First-principles data

r2SCAN+U run on AuFeO2 (R-3m) finished: D_calc = 9.46 g/cm^3, formation energy with respect to competing phases = 23 meV/atom
r2SCAN run on BiAuCa2 (P21/m) finished: D_calc = 7.07 g/cm^3, formation energy with respect to competing phases = 4 meV/atom, cohesive energy = 3.44 eV/atom